When B<sub>Al</sub>-Sc<sub>Al</sub> in wurtzite AlN (charge -1, spin 1/2, about C1 symmetry, nucleus: Al with 4 N at 1.90 to 1.94 Å, 2.84 Å from the atom with the most spin) is calculated with PBEsol on HSE06 geometries (remark: the isotropic part lacks core polarization), the isotropic ²⁷Al hyperfine coupling a is 31.4 MHz and the axial ²⁷Al hyperfine coupling b (A∥ = a + 2b) is 6.44 MHz.
We ran PBEsol on HSE06 geometries on Mn<sub>Al</sub> in corundum (Al<sub>2</sub>O<sub>3</sub>) (charge +1, spin 3/2, about C3 symmetry, nucleus: Al with 6 O at 1.85 to 1.97 Å, 3.49 Å from the atom with the most spin, mean of 3 alike) (remark: the isotropic part lacks core polarization) and found that its isotropic ²⁷Al hyperfine coupling a is 1.15 MHz and its axial ²⁷Al hyperfine coupling b (A∥ = a + 2b) is 0.54 MHz.